According to binary-encounter-Bethe (BEB) theory on Hartree-Fock orbitals with an ωB97M-V threshold, gaseous ZrH2F2 (name: difluorodihydridozirconium) (remark: not checked against measurements; Hartree-Fock's electronic state may differ from DFT's) has a σ<sub>max</sub> (total electron-impact ionization) of 6.43 Å² and an electron energy at the peak of the ionisation cross section of 92 eV. At the binary-encounter-Bethe (BEB) theory on Hartree-Fock orbitals with an ωB97M-V threshold level, gaseous Ir(CO)(PMe3) (name: carbonyl(trimethylphosphine)iridium) (remark: not checked against measurements; Hartree-Fock's electronic state may differ from DFT's) shows a σ<sub>max</sub> (total electron-impact ionization) of 21.3 Å² and an electron energy at the peak of the ionisation cross section of 74 eV. At the binary-encounter-Bethe (BEB) theory on Hartree-Fock orbitals with an ωB97M-V threshold level, gaseous FeCp(OH) (name: (cyclopentadienyl)(hydroxo)iron) (remark: not checked against measurements; its ionization threshold is unsure; Hartree-Fock's electronic state may differ from DFT's) shows a σ<sub>max</sub> (total electron-impact ionization) of 15.2 Å² and an electron energy at the peak of the ionisation cross section of 82 eV. At the binary-encounter-Bethe (BEB) theory on Hartree-Fock orbitals with an ωB97M-V threshold level, gaseous Si(OH)(OtBu) (name: (tert-butoxo)(hydroxo)silicon) (remark: not checked against measurements) shows a σ<sub>max</sub> (total electron-impact ionization) of 16.3 Å² and an electron energy at the peak of the ionisation cross section of 78 eV. At the binary-encounter-Bethe (BEB) theory on Hartree-Fock orbitals with an ωB97M-V threshold level, gaseous BH(NHMe)2 (name: bis(methylamino)borane) (remark: not checked against measurements) shows a σ<sub>max</sub> (total electron-impact ionization) of 12.4 Å² and an electron energy at the peak of the ionisation cross section of 76 eV. At the binary-encounter-Bethe (BEB) theory on Hartree-Fock orbitals with an ωB97M-V threshold level, gaseous GeHBr2 (name: dibromogermyl radical) (remark: not checked against measurements) shows a σ<sub>max</sub> (total electron-impact ionization) of 11.6 Å² and an electron energy at the peak of the ionisation cross section of 60 eV. At the binary-encounter-Bethe (BEB) theory on Hartree-Fock orbitals with an ωB97M-V threshold level, gaseous C2F5Cl (name: chloropentafluoroethane) shows a σ<sub>max</sub> (total electron-impact ionization) of 9.86 Å². At the binary-encounter-Bethe (BEB) theory on Hartree-Fock orbitals with an ωB97M-V threshold level, gaseous Mo(PF3) (name: (trifluorophosphine)molybdenum) (remark: not checked against measurements; Hartree-Fock's electronic state may differ from DFT's; a ground state's spin is unsure) shows a σ<sub>max</sub> (total electron-impact ionization) of 11.2 Å² and an electron energy at the peak of the ionisation cross section of 86 eV.